Compound & Symmetry & Case & Theory & Remark & CBM effective mass [m₀] \\
\hline
ordered Ge0.5Si2.5N4 & Pm, #6 & - & GFN1-xTB (tight binding) & - & 0.89 \\
ordered Ge0.6Si0.4 & R3m, #160 & -2.4% (0001) biaxial strain, out-of-plane dimension fixed & DFT (LDA) & doubtful: the gap is so narrow that the bands may be inverted & 0.28 \\
ordered Ta1.5Nb0.5O5 & Pm, #6 & +3% [100]/[010] shear strain & DFT-PBE & - & 0.66 \\
AgInI2 (silver indium iodide) & - & 2D sheet, εxx = +1.6%, other strain components zero, x ∥ shortest lattice vector & LAK & doubtful: the k-points may have missed a band edge, or a crossing of bands & 0.54 \\
Sr2TiSnO6 (strontium titanium tin oxide) & P4/mmm, #123 & - & DFT (LDA) & doubtful & 1.70 \\
GeSi2N4 & P21/m, #11 & +1.6% (001) biaxial strain, out-of-plane dimension fixed & GFN1-xTB (tight binding) & - & 1.00 \\
Cd4Mg2S3Se3 & P3m1, #156 & - & DFT-r2SCAN & - & 0.18 \\
B4SbP3 & P-43m, #215 & +3% isotropic strain within the (110) plane & PBE+D3(BJ) & - & 0.32 \\